DFT results

* CHCCCHCO* on Rh(100): rev-vdW-DF2 (remark: this method missed its lab check) formation energy E_f with respect to gaseous CH4, H2O and H2 5.29 eV
* Zr(cyclo[C(CH2)CHCHCHCH])(CH3O)(MeCp)(CH3) adsorbed on Al-terminated D023-ZrAl3(110): rev-vdW-DF2 (remark: this method missed its lab check) formation energy referenced to solid Zr and gas-phase CH4, H2O and H2 10.13 eV
* CHCHCHCHCCHCH on η2-CuAl(001), Al/Cu termination, axes chosen so that b < c < a: rev-vdW-DF2 (remark: this method missed its lab check) formation energy relative to CH4(g) and H2(g) 8.11 eV
* interstitial O near the interface of nitrided SiO2 on Si(110), 0.4 Å into the amorphous SiO2 from interface 2, bonded to 2 Si at charge 0, Fermi level at the VBM of Si, against O2 molecules: HISS (remark: one site in one model; the defect moves or rebonds away from this site; not checked against measurements) defect formation energy in charge state 0 -4.21 eV
* Ni(CH3CH(CH3)NC(CH3)NC(CH3)CH3)(iPr-amd) adsorbed on Al-terminated NiAl(100), iPr-amd: N,N'-diisopropylacetamidinate: optB88-vdW//rev-vdW-DF2 (remark: the same calculation in rev-vdW-DF2 missed its lab check) formation energy referenced to solid Ni and gas-phase CH4, NH3 and H2 9.14 eV
* fluorine interstitial (F_i) in a-In-Ga-Zn-O with In:Ga:Zn = 2:2:1, site where it relaxes to a fluoride ion in charge state -1, F coordinated to two In atoms at 2.18 and 2.32 Å, EF at the CBM, relative to ½F2: DD-PBE0 (remark: a learned potential made the glass; not checked against measurements; one site in one model) formation energy in charge state -1 -3.75 eV
* CH3N(CH2)CH2CH2N(CH3)CH3/CoSi2(110) with mixed Co/Si termination: rev-vdW-DF2 (remark: this method missed its lab check) formation energy E_f with respect to gaseous CH4, NH3 and H2 4.49 eV
* interstitial Si near the interface of HfO2/SiO2 on Si(001), 2.6 Å into the amorphous SiO2 from interface 1, the upper (001) face of Si against SiO2, bonded to 2 O at charge +2, bonded to 1 O + 2 Si at charge -2, Fermi level at the VBM of Si, against Si: HISS (remark: one site in one model; includes a wider rearrangement of the stack; the defect moves or rebonds away from this site; not checked against measurements) defect formation energy in charge state 0 2.19 eV, defect formation energy in charge state -1 3.47 eV
* NH2 adsorbed on the Ir(211) surface precovered with 1.8 × 10^14 CH2CHCH2/cm², supercell area of 1.09 nm²: rev-vdW-DF2 (remark: this method missed its lab check on clean surfaces) formation energy relative to NH3(g) and H2(g) -1.09 eV, ΔE_ads relative to the clean surface (positive = weaker adsorption) 0.22 eV
* CH2C(O)CHCCH/RuAl(110) with mixed Al/Ru termination: optB88-vdW//rev-vdW-DF2 (remark: the same calculation in rev-vdW-DF2 missed its lab check) formation energy E_f with respect to gaseous CH4, H2O and H2 4.82 eV
* C2H5 adsorbed on Mo(110) precovered with 2.3 acac per nm², 1.75 nm² cell, acac: acetylacetonate: optB88-vdW//rev-vdW-DF2 (remark: the same calculation in rev-vdW-DF2 missed its lab check on clean surfaces; the layer has a lower arrangement that the search missed) formation energy relative to CH4(g) and H2(g) 0.87 eV
* an O vacancy near the interface of SiO2 on Si0.5Ge0.5(001) strained to Si, 0.4 Å into the amorphous SiO2 from interface 1, at a site bonded to 2 Si, Fermi level at the VBM of Si0.5Ge0.5, against O2 molecules: HISS (remark: one site in one model; not checked against measurements) defect formation energy in charge state +2 8.14 eV, defect formation energy in charge state +1 8.10 eV, defect formation energy in charge state 0 5.25 eV
* CH3CCCCH2 on Al/Rh-terminated RhAl(110) with 15.8 preadsorbed Al atoms/nm², supercell area of 1.01 nm²: rev-vdW-DF2 (remark: this method missed its lab check on clean surfaces; the surface itself rearranges) formation energy relative to CH4(g) and H2(g) 5.96 eV, ΔE_ads relative to the clean surface (positive = weaker adsorption) 0.13 eV
* O vacancy in amorphous In–Sn–O with a cation ratio In:Sn of 5:1, mean over sites, EF = Ec, versus ½O2: HISS (remark: a learned potential made the glass; not checked against measurements; some of its traps are shallow in r2SCAN, and may ionise in a larger cell; at some sites another trap is over 1 eV lower) formation energy in charge state 0 3.82 eV
* adsorbed AlH(CH3) on Al-terminated Al3Ti(110) carrying 15.0 pre-adsorbed F per nm², supercell area of 1.4 nm²: RPBE//rev-vdW-DF2 (remark: the same calculation in rev-vdW-DF2 missed its lab check on clean surfaces; the surface itself rearranges; the layer has a lower arrangement that the search missed; may include a further rebuilding of the surface) formation energy with respect to solid Al and gas-phase CH4 0.00 eV
* interstitial hydrogen near the interface of amorphous SiO2 on (-201) β-Ga2O3, 1.5 Å into the amorphous SiO2 from interface 2, bonded to 1 O at charge +1, bonded to 1 Ga at charge -1, Fermi level at the VBM of β-Ga2O3, against H2 molecules: r2SCAN (remark: one site in one model; the H stays a proton, with its electrons on the stack's own atoms; not checked against measurements) defect formation energy in charge state 0 1.08 eV
* CH2CH2OH adsorbed on Ru(0001) precovered with 5.9 Cl per nm², 1.02 nm² cell: optB88-vdW//rev-vdW-DF2 (remark: the same calculation in rev-vdW-DF2 missed its lab check on clean surfaces) formation energy E_f with respect to gaseous CH4, H2O and H2 1.20 eV, ΔE_ads relative to the clean surface (positive = weaker adsorption) -0.02 eV
* SiH3 adsorbed on Si-terminated IrSi(011) (b < a < c) precovered with 8.9 Cl nm⁻², supercell area of 1.57 nm²: rev-vdW-DF2 (remark: this method missed its lab check on clean surfaces) formation energy relative to SiH4(g) and H2(g) -1.20 eV
* Pt(CH3C(O)CHC(CH2)O)(acac) adsorbed on Pt(111), acac: acetylacetonate: RPBE//rev-vdW-DF2 (remark: the same calculation in rev-vdW-DF2 missed its lab check) formation energy referenced to solid Pt and gas-phase CH4, H2O and H2 14.76 eV
* cyclo[CCHCHCHCHCH] adsorbed on Si-terminated Mo3Si(110) precovered with 17.7 Si per nm², supercell area of 1.35 nm²: rev-vdW-DF2 (remark: this method missed its lab check on clean surfaces; the surface itself rearranges; the search may have missed a lower arrangement of the layer) formation energy relative to CH4(g) and H2(g) 5.99 eV, ΔE_ads relative to the clean surface (positive = weaker adsorption) -0.13 eV
* tungsten substituting for gallium near the interface of amorphous Al2O3 on amorphous InGaZnO4, 0.6 Å into the amorphous InGaZnO4 from interface 2, at a site bonded to 5 O, Fermi level at the VBM of amorphous InGaZnO4, against bcc W and α-Ga: HISS (remark: one site in one model; a hybrid's energy for a metal is a doubtful reference; not checked against measurements) defect formation energy in charge state +1 -2.36 eV
* ZrC (zirconium carbide) in Fm-3m, neutral vacant Zr site, chemical-potential range limited by precipitation of the pure elements or by vacancies forming spontaneously, without other compounds as competing phases: PBEsol on r2SCAN geometries (remark: not checked against measurements; a lower resting form isn't counted; the vacancy reconstructs) energy of formation at Zr-rich chemical potentials 7.42 eV, energy of formation at C-rich chemical potentials 6.45 eV
* oxygen interstitial (O_i) in amorphous In-Zn oxide with In:Zn = 5:1, site hosting a peroxide (O–O) dimer at q = 0, O neighbours In at 2.19, 2.20, 2.64 Å and O neighbours In at 2.13, 2.29 Å, n-type limit with EF at the CBM, O chemical potential from ½O2: r2SCAN (remark: a learned potential made the glass; not checked against measurements, and a related check on crystals missed; a single hole may be bound too weakly; one site in one model; a lower form of another sort isn't counted) formation energy in charge state -1 0.38 eV
* an O vacancy near the interface of Al2O3 on In-terminated InP(001), 0.7 Å into the amorphous Al2O3 from interface 2, the lower cation-terminated (001) face of InP against Al2O3, at a site bonded to 2 Al + 1 In, Fermi level at the VBM of InP, against O2 molecules: r2SCAN (remark: one site in one model; a lower structure may be missing; not checked against measurements) defect formation energy in charge state +2 5.30 eV